crystal, space group, observed, functional, shear modulus [GPa], tensile modulus [GPa]
Ni2SrBa6O9, I4mm, -, r2SCAN+U, 35, 92
MgSrNa, Imma, -, r²SCAN, 10, 24
Bi5Y6Te7, Pmm2, -, r2SCAN+rVV10, 25, 67
NiHg3K2O6, R-3, -, r2SCAN+U, 19, 51
Ca3LaInO4, I4mm, -, r²SCAN, 58, 144
Be3MgSe4, I-42m, -, r²SCAN, 39, 99
IrTmTe, F-43m, -, r2SCAN+rVV10, 58, 151
Hg5CuCsAs4Se12, I-4, -, r2SCAN+rVV10, 12, 31
β-molybdenum monoboride, Cmcm, "MoB (α, I41/amd): Young's modulus = 345 GPa (298 K)", PBEsol, 206, 511
Sm2ZnS2O14Te2, P-1, -, r²SCAN, 27, 67
CuZnS2, P3m1, -, r²SCAN, 28, 76
InZnLiAsP, Pmm2, -, r²SCAN, 39, 98
HfK2Te2Cl, P-3m1, -, r2SCAN+rVV10, 20, 50
chromium(III) hydride (CrH3), R-3c, -, r²SCAN, 31, 72
Zn2TeO5, Cmcm, -, r²SCAN, 53, 141
SrCu3Sn4O12, Im-3, -, r2SCAN+U, 99, 254
Ge4TeO11, P-1, -, r²SCAN, 129, 318
Li2GeSe3, Cc, -, r2SCAN+rVV10, 13, 34
Ca2BaTe3, P-3m1, -, r²SCAN, 22, 56
Fe5W2Ta3Li3Ge5, C2, -, r2SCAN+rVV10, 115, 291
TaLiK2Se2S2, Fmm2, -, r2SCAN+rVV10, 14, 34
PdNi3As4, P-3m1, -, r²SCAN, 49, 132
TiWO5, P-1, -, r2SCAN+U, 75, 191
TlSn2Br5, I4/mcm, -, r²SCAN, 8, 21